Computed values

| Formula | Symmetry | Theory | Result |
|---|---|---|---|
| W₃V₄Ta | Pmmm, no. 47 | r2SCAN | Fermi-level DOS projected onto Ta 5d orbitals (per eV per Ta atom) 0.96; Fermi-level DOS projected onto V 3d orbitals (per eV per V atom) 1.08; Fermi-level DOS projected onto W 5d orbitals (per eV per W atom) 0.59 |
| CoNbGe | F4̄3m, no. 216 | r2SCAN | ΔE_hull 0.0 meV atom⁻¹; cohesion energy 5.52 eV/atom; crystal density 8.18 g cm⁻³ |
| RuMnCrV | F4̄3m, no. 216 | r2SCAN | net magnetization 0.51 μ_B/atom |
| ordered MgGa₃.₇₅Al₀.₂₅ | P4/mmm, no. 123 | r2SCAN | N(E_F) 0.36 per eV per atom |
| C10H11BrN4 | P-1 | r2SCAN+rVV10 shifted to the HSE06 gap | refractive index n at 33° from [010] (λ = 589 nm) 1.54; principal refractive index at 589 nm (axis close to the bc-plane normal) 1.84; refractive index at 589 nm at 37° to the c axis 2.02 |
| NiZr₂Mg | P4mm, no. 99 | r2SCAN | abs. cross section per particle volume (small sphere in water, 400–700 nm) 15 μm²/μm³; abs. cross section per particle volume (small sphere in water, 700–1350 nm) 4.0 μm²/μm³ |
| Al₂CoFe | P4/mmm, no. 123 | r2SCAN | formation energy per atom -0.38 eV/atom |
| SbPO4 | Pnma | r2SCAN+rVV10 | electron band mass 1.80 m0 |
| CaMn2C2 | I4/mmm | r2SCAN | interband contribution to ε_2 at 3 eV 6.4; interband contribution to ε_2 at 5 eV 8.8 |
| ZnRuNiTa | I4̄m2, no. 119 | r2SCAN | interband contribution to ε_2 at 3 eV 18; interband contribution to ε_2 at 5 eV 11 |
| ScIr2Ga4 | R-3m | r2SCAN | unscreened Drude plasma energy 5.72 eV; minimum unscreened plasma energy over polarizations 3.93 eV; energy of the lowest-lying plasmon 18.50 eV; α_s (opaque sample) 43 %; T_vis of a 10 nm film 31 %; hyperbolic spectral bandwidth Δ(ħω) 0.00 eV |
| Au₉Hf | C2/m, no. 12 | r2SCAN | stiffness coefficient c11 188 GPa; stiffness coefficient c12 149 GPa; stiffness coefficient c13 129 GPa; stiffness coefficient c22 185 GPa; stiffness coefficient c23 139 GPa; stiffness coefficient c33 195 GPa |
| Bi₄RuI₂ | I4/m, no. 87 | r2SCAN+rVV10 | Ru–Bi nearest-neighbor distance 2.77 Å; Bi–I nearest-neighbor distance 3.18 Å |
| MnCs₄As₂S₈ | P1̄, no. 2 | r2SCAN+rVV10 | stiffness coefficient c11 29.2 GPa; stiffness coefficient c12 11.2 GPa; stiffness coefficient c13 16.2 GPa; stiffness coefficient c22 34.1 GPa; stiffness coefficient c23 8.6 GPa; stiffness coefficient c33 30.7 GPa |
| C22H24N4O4Zn | P-1 | r2SCAN+rVV10 shifted to the HSE06 gap | computed E_onset − E_g 0.00 eV; direct optical absorption onset E_onset at 10 μm⁻¹ 3.84 eV; 589 nm absorption coefficient due to k-conserving transitions 0.00 per μm; ideal solar cell efficiency for a 0.5 μm thick absorber with direct absorption only 9.9 % |
| In₃AsP₂ | Cc, no. 9 | r2SCAN+rVV10 | occupied As 4p band centre relative to the VBM -2.39 eV; 3p-projected electron count per P site in the occupied bands 3.8; occupied P 3p band centre relative to the VBM -2.68 eV |
| VInFeF₆ | C2, no. 5 | r2SCAN+U | computed energy band gap 1.45 eV |
| GaCoMgO₄ | P4₁22, no. 91 | r2SCAN+U | electron density-of-states effective mass 2.5 m0; N_c at 300 K 9.9e+19 cm^-3; energy separation to the next conduction band 0.00 eV; hole effective mass 4.7 m0; hole DOS effective mass 6.8 m0; effective density of states in the valence band at 300 K 4.5e+20 cm^-3 |
| CsZnI3 | Cmc21 | r2SCAN shifted to the HSE06 gap with spin–orbit coupling | index of refraction for a-polarized light (589 nm) 2.06; b-axis refractive index at 589 nm 1.98; refractive index at 589 nm for light polarized along c 2.00 |
| V₅O₁₂ | C2, no. 5 | r2SCAN+U | ΔE_hull 109 meV atom⁻¹; crystal density 3.79 g cm⁻³ |
| La₄SrAs₅ | Immm, no. 71 | r2SCAN+rVV10 | volume 29.7 Å^3/atom |
| ErZnSn2 | P4/nmm | r2SCAN | Zn–Sn nearest-neighbor distance 2.79 Å; Sn–Sn nearest-neighbor distance 3.05 Å; Er–Sn nearest-neighbor distance 3.12 Å |
| Ba₂Fe₂O₅ (dibarium ferrite) | P4/mmm, no. 123 | r2SCAN+U | bulk modulus B_0 126 GPa |
| Cu₃Ca₅ | P4/mmm, no. 123 | r2SCAN | reflectivity for light of wavelength 450 nm 46 %; reflectivity for light of wavelength 550 nm 71 %; reflectivity for light of wavelength 633 nm 76 %; reflectivity for light of wavelength 650 nm 76 % |
| NH4Al(BH4)4 | Fddd | r2SCAN+rVV10 | N–H nearest-neighbor distance 1.03 Å; H–B nearest-neighbor distance 1.20 Å; H–Al nearest-neighbor distance 1.84 Å |
| IrCo₂Hf | P4/mmm, no. 123 | r2SCAN | Fermi-level DOS projected onto Hf 5d orbitals (per eV per Hf atom) 0.28; Fermi-level DOS projected onto Co 3d orbitals (per eV per Co atom) 0.79; Fermi-level DOS projected onto Ir 5d orbitals (per eV per Ir atom) 0.39 |
| GaZnMg₄ | R3̄m, no. 166 | r2SCAN | real permittivity ε′ at 633 nm -0.23; imaginary part of the dielectric function at 633 nm 4.2 |
| HfTiO4 | I-4m2 | r2SCAN with spin–orbit coupling | energy separation of the spin-split valence bands 0.00 meV; SOC-induced conduction-band spin splitting 0.00 meV |
| MoNbMgO₆ | P4₂nm, no. 102 | r2SCAN+U | Mo–O nearest-neighbor distance 1.90 Å; Nb–O nearest-neighbor distance 1.93 Å; Mg–O nearest-neighbor distance 2.02 Å |
| ZnCu₅La₂ | Cmcm, no. 63 | r2SCAN | volume 18.6 Å^3/atom |
| Sr₂IO₅ | C2, no. 5 | r2SCAN | largest on-site spin moment (sphere-integrated) 0.17 Bohr magnetons |
| Cs2PdSe2 | Immm | r2SCAN+rVV10 | ratio of bulk to shear moduli (K/G) 2.91; longitudinal elastic wave velocity (v_l) 2.87 km s⁻¹; transverse sound velocity 1.39 km s⁻¹; mean sound speed 1.56 km s⁻¹; Debye characteristic temperature 147 K; minimum lattice thermal conductivity κ_min 0.31 W m⁻¹ K⁻¹ |